We ran AM05 on SrHfNbVO<sub>8</sub> (Cm) (remark: doubtful: it includes the strain energy of another functional's geometry) and found that its ΔE<sub>mix</sub> vs. C2/m SrHfV<sub>2</sub>O<sub>8</sub> and C2/m SrHfNb<sub>2</sub>O<sub>8</sub> is 4.930 meV atom⁻¹.